AuBr6Rb2Sb (P1), 197Au Mössbauer parameters by r2SCAN+rVV10 -> QS(Au) -3.80 mm/s, Vzz at the Au nucleus -35.5 ×10²¹ V/m², gold electric field gradient (EFG) asymmetry parameter 0.25
La3Ir2In3 (P-62m), 193Ir Mössbauer spectrum by DFT (r2SCAN) -> QS(Ir) 4.34 mm/s, Vzz at the Ir nucleus 28.2 ×10²¹ V/m², iridium electric field gradient (EFG) asymmetry parameter 0.00
Al2AuLa6 (P-62m), 197Au Mössbauer parameters by DFT (r2SCAN) -> QS(Au) 3.20 mm/s, Vzz at the Au nucleus 30.1 ×10²¹ V/m², gold electric field gradient (EFG) asymmetry parameter 0.03
AuHf4N2S (P-6m2), 197Au Mössbauer parameters by DFT (r2SCAN) -> QS(Au) -5.56 mm/s, Vzz at the Au nucleus -52.4 ×10²¹ V/m², gold electric field gradient (EFG) asymmetry parameter 0.00
AuGe4La2Rh3 (P-4m2), 197Au Mössbauer parameters by DFT (r2SCAN) -> QS(Au) 0.63 mm/s, Vzz at the Au nucleus 5.98 ×10²¹ V/m², gold electric field gradient (EFG) asymmetry parameter 0.00
Fe3IrP8 (P2/m), 193Ir Mössbauer spectrum by DFT (r2SCAN) -> QS(Ir) 6.55 mm/s, Vzz at the Ir nucleus 38.3 ×10²¹ V/m², iridium electric field gradient (EFG) asymmetry parameter 0.84
Ag2AuF6 (P21/c), 197Au Mössbauer spectrum by DFT (r2SCAN) -> QS(Au) -1.78 mm/s, Vzz at the Au nucleus -16.5 ×10²¹ V/m², gold electric field gradient (EFG) asymmetry parameter 0.33
LaNiAu (P21/c), 197Au Mössbauer spectrum by DFT (r2SCAN) -> QS(Au) 2.60 mm/s, Vzz at the Au nucleus 23.7 ×10²¹ V/m², gold electric field gradient (EFG) asymmetry parameter 0.44
IrTaTi2 (P42/mmc), 193Ir Mössbauer parameters by DFT (r2SCAN) -> QS(Ir) -1.44 mm/s, Vzz at the Ir nucleus -8.45 ×10²¹ V/m², iridium electric field gradient (EFG) asymmetry parameter 0.80
AuBa2NZn (P21/m), 197Au Mössbauer parameters by r2SCAN+rVV10 -> QS(Au) -4.14 mm/s, Vzz at the Au nucleus -36.0 ×10²¹ V/m², gold electric field gradient (EFG) asymmetry parameter 0.72
AuLa3N (P4/mbm), 197Au Mössbauer parameters by r2SCAN+rVV10 -> QS(Au) -1.41 mm/s, Vzz at the Au nucleus -12.6 ×10²¹ V/m², gold electric field gradient (EFG) asymmetry parameter 0.59
Au2Ga2MgZr (P-6m2), 197Au Mössbauer parameters by DFT (r2SCAN) -> QS(Au) 3.18 mm/s, Vzz at the Au nucleus 30.0 ×10²¹ V/m², gold electric field gradient (EFG) asymmetry parameter 0.00
BIr2Si2Sr2 (C2/m), 193Ir Mössbauer parameters by DFT (r2SCAN) -> QS(Ir) 1.00 mm/s, Vzz at the Ir nucleus 6.43 ×10²¹ V/m², iridium electric field gradient (EFG) asymmetry parameter 0.19
Pd3Cu6Au (P21/m), 197Au Mössbauer spectrum by DFT (r2SCAN) -> QS(Au) 0.35 mm/s, Vzz at the Au nucleus 3.31 ×10²¹ V/m², gold electric field gradient (EFG) asymmetry parameter 0.20
AuLa2Pd2 (P4/mbm), 197Au Mössbauer parameters by DFT (r2SCAN) -> QS(Au) 2.10 mm/s, Vzz at the Au nucleus 19.8 ×10²¹ V/m², gold electric field gradient (EFG) asymmetry parameter 0.00
Au2Pt5Zr (Fmmm), 197Au Mössbauer parameters by DFT (r2SCAN) -> QS(Au) 0.66 mm/s, Vzz at the Au nucleus 6.19 ×10²¹ V/m², gold electric field gradient (EFG) asymmetry parameter 0.24